WC run on Hf₂Se₆V, two-dimensional crystal finished: magnetization M = 0.1 μ_B/atom